Calculated properties

Formula & Symmetry & System & Method & Remark & Result \\
\hline
orthorhombic La6Cu3Ni & Amm2, No. 38 & under uniaxial strain of +1% in the [010] direction, other dimensions fixed & vdW-DF3-opt2 & doubtful & near-Fermi-level density of states (DOS, window half-width ≈ 0.2 eV) 1.105 states/eV per atom \\
HfNbCr4 & F-43m & +3% biaxial strain in the (110) plane & DFT-LDA & - & near-Fermi-level density of states (DOS, window half-width ≈ 0.2 eV) 0.727 states/eV per atom \\
trigonal Zr2SSeTe2 & P3m1, No. 156 & under uniaxial strain of +1% in the [11-20] direction & rev-vdW-DF2 & - & near-Fermi-level density of states (DOS, window half-width ≈ 0.2 eV) 0.235 states/eV per atom; E_strained − E_unstrained 0.613 meV atom⁻¹; σ_uniaxial (tensile > 0) 0.803 GPa \\
monoclinic ZrTiSb2O & C2/m, No. 12 & - & MVS & - & near-Fermi-level density of states (DOS, window half-width ≈ 0.2 eV) 0.369 states/eV per atom \\
Ti3AlC & Pm-3m & +1.2% biaxial strain in the (001) plane & HSE & - & near-Fermi-level density of states (DOS, window half-width ≈ 0.2 eV) 0.445 states/eV per atom; E_strained − E_unstrained 5.110 meV atom⁻¹; mean in-plane stress σ_∥ (positive = tensile) 4.556 GPa \\
tetragonal ordered Ta0.5Nb0.5Au & P4/mmm, No. 123 & - & r²SCAN & doubtful & near-Fermi-level density of states (DOS, window half-width ≈ 0.2 eV) 0.631 states/eV per atom; mean Fermi velocity ⟨v_F⟩ 4.933 10⁵ m/s \\
tetragonal Nb2IrRh & P4/mmm, No. 123 & - & MS2 & - & near-Fermi-level density of states (DOS, window half-width ≈ 0.2 eV) 0.768 states/eV per atom; mean Fermi velocity ⟨v_F⟩ 5.338 10⁵ m/s \\
MoPd2Au2 & P-3m1 & - & r²SCAN & - & near-Fermi-level density of states (DOS, window half-width ≈ 0.2 eV) 0.749 states/eV per atom \\
HfZrGa & P63/mmc & - & DFT-LDA & - & near-Fermi-level density of states (DOS, window half-width ≈ 0.2 eV) 0.900 states/eV per atom \\
CuAg & Fd-3m & - & WC & doubtful & near-Fermi-level density of states (DOS, window half-width ≈ 0.2 eV) 0.317 states/eV per atom \\
tetragonal TaNi3Al2 & P4/mmm, No. 123 & using the TaIr3Al2 cell parameters & optPBE-vdW & - & near-Fermi-level density of states (DOS, window half-width ≈ 0.2 eV) 0.844 states/eV per atom \\
orthorhombic Zn4GaSi & Pmmm, No. 47 & using the Zn4GaAl cell parameters & SG4 & - & near-Fermi-level density of states (DOS, window half-width ≈ 0.2 eV) 0.326 states/eV per atom \\
orthorhombic La2RhPd & Amm2, No. 38 & - & HISS & - & near-Fermi-level density of states (DOS, window half-width ≈ 0.2 eV) 0.549 states/eV per atom; mean Fermi velocity ⟨v_F⟩ 5.131 10⁵ m/s \\
rhombohedral Ga2Se2Te & R-3m, No. 166 & +0.5% biaxial strain parallel to (0001) & rVV10 & - & near-Fermi-level density of states (DOS, window half-width ≈ 0.2 eV) 0.335 states/eV per atom; E_strained − E_unstrained 0.435 meV atom⁻¹; mean in-plane stress σ_∥ (positive = tensile) 0.520 GPa \\
tetragonal Cs2WOCl5 & I4mm, No. 107 & - & BLYP & - & near-Fermi-level density of states (DOS, window half-width ≈ 0.2 eV) 0.493 states/eV per atom \\
cubic TaAlCu4 & F-43m, No. 216 & - & PBEsol+SOC & - & near-Fermi-level density of states (DOS, window half-width ≈ 0.2 eV) 0.861 states/eV per atom \\
tetragonal CdGeBi2 & I-42d, No. 122 & using the CdPbBi2 cell parameters & r²SCAN+SOC & - & near-Fermi-level density of states (DOS, window half-width ≈ 0.2 eV) 0.200 states/eV per atom \\
orthorhombic Nb5Pt & Cmmm, No. 65 & - & DFT-LDA & - & near-Fermi-level density of states (DOS, window half-width ≈ 0.2 eV) 0.789 states/eV per atom \\
orthorhombic Hf2SiN & Immm, No. 71 & - & MN15-L & - & near-Fermi-level density of states (DOS, window half-width ≈ 0.2 eV) 0.403 states/eV per atom; mean Fermi velocity ⟨v_F⟩ 4.666 10⁵ m/s \\
Pt3Cu5 & R-3m & - & HSE & doubtful & near-Fermi-level density of states (DOS, window half-width ≈ 0.2 eV) 0.318 states/eV per atom \\
MoCr2Al & Fm-3m & - & DFT-LDA & - & near-Fermi-level density of states (DOS, window half-width ≈ 0.2 eV) 0.741 states/eV per atom; mean Fermi velocity ⟨v_F⟩ 2.000 10⁵ m/s; near-E_F spin polarization -6.29 %; largest single-site spin moment (m_max) 1.450 μ_B \\
orthorhombic Ni5ZnAl2 & Cmmm, No. 65 & - & rMS-RPBEl & - & near-Fermi-level density of states (DOS, window half-width ≈ 0.2 eV) 0.320 states/eV per atom \\
ZrNi2Ag3 & P6/mmm & - & r²SCAN+rVV10 & - & near-Fermi-level density of states (DOS, window half-width ≈ 0.2 eV) 0.598 states/eV per atom \\
tetragonal LaPtIn3 & I4mm, No. 107 & +1% biaxial strain parallel to (001) & r²SCAN & - & near-Fermi-level density of states (DOS, window half-width ≈ 0.2 eV) 0.457 states/eV per atom; E_strained − E_unstrained -0.054 meV atom⁻¹; mean in-plane stress σ_∥ (positive = tensile) -0.040 GPa \\